Simulation summary

When tetragonal (P42/nmc) Hf0.5Zr0.5O2 with Ge on 6.25% of the cation sites (clamped to the polar phase's (111) plane at +1% biaxial strain, in its own lowest orientation, one quasi-random Hf15Zr15Ge2O64 cell) is calculated with HSE06 on r²SCAN+rVV10 geometries (remark: not checked against measurements; the tetragonal cell is distorted, and is tetragonal only on average), the highest occupied electronic level measured from that of the polar Pca2_1 film, with energies lined up at the anions is -0.11 eV and the CBO with respect to the polar Pca21 film, aligned at the anions is 0.28 eV.

We ran HSE06 on r²SCAN+rVV10 geometries on O-deficient, Sr-doped monoclinic ZrO2 (P21/c), 3.12% of cation sites holding Sr and 1.56% of O sites empty for charge neutrality (epitaxially strained to the (111) plane of the polar phase at +2% biaxial strain, in its own lowest-energy orientation, single Zr31SrO63 SQS) (remark: not checked against measurements) and found that its highest occupied electronic level measured from that of the polar Pca2_1 film, with energies lined up at the anions is -0.11 eV and its CBO with respect to the polar Pca21 film, aligned at the anions is -0.05 eV.

When the polar Pca2₁ phase of HfO2 with 6.25 cat.% Ce (epitaxially strained to the (111) plane of the polar phase at +3% biaxial strain, in its own lowest-energy orientation, single Hf30Ce2O64 SQS) is calculated with HSE06 on r²SCAN+rVV10 geometries (remark: not checked against measurements), the highest occupied electronic level measured from that of the polar Pca2_1 film, with energies lined up at the anions is 0.00 eV and the CBO with respect to the polar Pca21 film, aligned at the anions is 0.00 eV.

When polar orthorhombic (Pca21) HfO2 with Ca on 3.12% of the cation sites and compensating vacancies on 1.56% of the O sites (clamped to the polar phase's (001) plane at -2% biaxial strain, in its own lowest orientation, one quasi-random Hf31CaO63 cell) is calculated with HSE06 on r²SCAN+rVV10 geometries (remark: not checked against measurements), the highest occupied electronic level measured from that of the polar Pca2_1 film, with energies lined up at the anions is -0.06 eV and the CBO with respect to the polar Pca21 film, aligned at the anions is -0.04 eV.

When O-deficient, Mg-doped monoclinic ZrO2 (P21/c), 3.12% of cation sites holding Mg and 1.56% of O sites empty for charge neutrality (epitaxially strained to the (001) plane of the polar phase at -1% biaxial strain, in its own lowest-energy orientation, single Zr31MgO63 SQS) is calculated with HSE06 on r²SCAN+rVV10 geometries (remark: not checked against measurements), the highest occupied electronic level measured from that of the polar Pca2_1 film, with energies lined up at the anions is -0.11 eV and the CBO with respect to the polar Pca21 film, aligned at the anions is -0.06 eV.

When the noncentrosymmetric orthorhombic Pca2₁ polymorph of HfO2 (in-plane lattice fixed to the polar phase's (111) plane at -1% biaxial strain, most stable orientation of this phase) is calculated with HSE06 on r²SCAN+rVV10 geometries (remark: not checked against measurements), the highest occupied electronic level measured from that of the polar Pca2_1 film, with energies lined up at the anions is 0.00 eV and the CBO with respect to the polar Pca21 film, aligned at the anions is 0.00 eV.

We ran HSE06 on r²SCAN+rVV10 geometries on antipolar o-Hf0.5Zr0.5O2 (Pbca) with 6.25% Al cation substitution compensated by 1.56% vacancies on the O sublattice (epitaxially strained to the (001) plane of the polar phase at -3% biaxial strain, in its own lowest-energy orientation, single Hf15Zr15Al2O63 SQS) (remark: not checked against measurements) and found that its highest occupied electronic level measured from that of the polar Pca2_1 film, with energies lined up at the anions is -0.10 eV and its CBO with respect to the polar Pca21 film, aligned at the anions is -0.14 eV.

We ran HSE06 on r²SCAN+rVV10 geometries on Ti-doped m-ZrO2 (P21/c), 6.25 cat% Ti (epitaxially strained to the (111) plane of the polar phase at 0% biaxial strain, in its own lowest-energy orientation, single Zr30Ti2O64 SQS) (remark: not checked against measurements; the monoclinic phase is strongly distorted) and found that its highest occupied electronic level measured from that of the polar Pca2_1 film, with energies lined up at the anions is -0.22 eV and its CBO with respect to the polar Pca21 film, aligned at the anions is 0.17 eV.

When O-deficient, Al-doped monoclinic ZrO2 (P21/c), 6.25% of cation sites holding Al and 1.56% of O sites empty for charge neutrality (epitaxially strained to the (001) plane of the polar phase at 0% biaxial strain, in its own lowest-energy orientation, single Zr30Al2O63 SQS) is calculated with HSE06 on r²SCAN+rVV10 geometries (remark: not checked against measurements), the highest occupied electronic level measured from that of the polar Pca2_1 film, with energies lined up at the anions is -0.03 eV and the CBO with respect to the polar Pca21 film, aligned at the anions is 0.01 eV.

We ran HSE06 on r²SCAN+rVV10 geometries on monoclinic (P21/c) HfO2 with Mg on 3.12% of the cation sites and compensating vacancies on 1.56% of the O sites (clamped to the polar phase's (001) plane at -1% biaxial strain, in its own lowest orientation, one quasi-random Hf31MgO63 cell) (remark: not checked against measurements) and found that its highest occupied electronic level measured from that of the polar Pca2_1 film, with energies lined up at the anions is -0.07 eV and its CBO with respect to the polar Pca21 film, aligned at the anions is 0.19 eV.

We ran HSE06 on r²SCAN+rVV10 geometries on O-deficient, Al-doped monoclinic HfO2 (P21/c), 6.25% of cation sites holding Al and 1.56% of O sites empty for charge neutrality (epitaxially strained to the (111) plane of the polar phase at +1% biaxial strain, in its own lowest-energy orientation, single Hf30Al2O63 SQS) (remark: not checked against measurements; the monoclinic phase is strongly distorted) and found that its highest occupied electronic level measured from that of the polar Pca2_1 film, with energies lined up at the anions is -0.17 eV and its CBO with respect to the polar Pca21 film, aligned at the anions is 0.35 eV.

When antipolar o-HfO2 (Pbca) with 3.12% Ba cation substitution compensated by 1.56% vacancies on the O sublattice (epitaxially strained to the (001) plane of the polar phase at +2% biaxial strain, in its own lowest-energy orientation, single Hf31BaO63 SQS) is calculated with HSE06 on r²SCAN+rVV10 geometries (remark: not checked against measurements), the highest occupied electronic level measured from that of the polar Pca2_1 film, with energies lined up at the anions is -0.15 eV and the CBO with respect to the polar Pca21 film, aligned at the anions is 0.26 eV.

When antipolar orthorhombic (Pbca) ZrO2 with Si on 6.25% of the cation sites (clamped to the polar phase's (001) plane at -3% biaxial strain, in its own lowest orientation, one quasi-random Zr30Si2O64 cell) is calculated with HSE06 on r²SCAN+rVV10 geometries (remark: not checked against measurements), the highest occupied electronic level measured from that of the polar Pca2_1 film, with energies lined up at the anions is 0.01 eV and the CBO with respect to the polar Pca21 film, aligned at the anions is -0.25 eV.

When Ti-doped m-Hf0.5Zr0.5O2 (P21/c), 6.25 cat% Ti (epitaxially strained to the (001) plane of the polar phase at +2% biaxial strain, in its own lowest-energy orientation, single Hf15Zr15Ti2O64 SQS) is calculated with HSE06 on r²SCAN+rVV10 geometries (remark: not checked against measurements), the highest occupied electronic level measured from that of the polar Pca2_1 film, with energies lined up at the anions is 0.09 eV and the CBO with respect to the polar Pca21 film, aligned at the anions is 0.00 eV.

When the P21/c phase of Hf0.5Zr0.5O2 (epitaxially strained to the (111) plane of the polar phase at -2% biaxial strain, in its own lowest-energy orientation, single Hf16Zr16O64 SQS) is calculated with HSE06 on r²SCAN+rVV10 geometries (remark: not checked against measurements; the monoclinic phase is strongly distorted), the highest occupied electronic level measured from that of the polar Pca2_1 film, with energies lined up at the anions is -0.14 eV and the CBO with respect to the polar Pca21 film, aligned at the anions is 0.03 eV.

When charge-compensated Ca-doped tetragonal ZrO2 (P42/nmc) with Ca on 3.12% of cation sites and vacancies on 1.56% of O sites (epitaxially strained to the (001) plane of the polar phase at -1% biaxial strain, in its own lowest-energy orientation, single Zr31CaO63 SQS) is calculated with HSE06 on r²SCAN+rVV10 geometries (remark: not checked against measurements), the highest occupied electronic level measured from that of the polar Pca2_1 film, with energies lined up at the anions is -0.07 eV and the CBO with respect to the polar Pca21 film, aligned at the anions is 0.39 eV.